Task: estimate the PW91 result for PbCdSeTe [R3m] (+2.4% biaxial strain in the (10-10) plane, other dimensions held) (remark: doubtful: the gap is so narrow that the bands may be crossed or inverted).
Answer: calculated smallest valence-to-conduction band gap at the same k-point 0.794 eV

Task: estimate the GW (G0W0 from PBE) result for HBr phase III [Cmc21].
Answer: calculated smallest valence-to-conduction band gap at the same k-point 7.166 eV